B3LYP-D4/C-PCM gives the aqueous cleavage of the Ge-H bond of Ge(GeH3)(SiH3)2-H (a cluster model of SiGe) by HF2⁻ (3 further explicit waters, etchant at 1 mol/L, direct path with no adduct) (remark: this method missed its lab check; ωB97M-V's barriers for Ge and SiGe are far above those from measured etch rates) a free energy difference at 25 °C between the two points that fix the ωB97M-V barrier (upper minus lower) of 140.6 kJ/mol. B3LYP-D4/C-PCM gives Si–Si bond rupture in aqueous medium with HF as the etching species (silicon represented by the cluster SiH(SiH₃)₂–SiH₃) (1 further explicit water, etchant at 1 mol/L, associative path) (remark: this method missed its lab check) a free energy difference at 25 °C between the two points that fix the ωB97M-V barrier (upper minus lower) of 184.8 kJ/mol.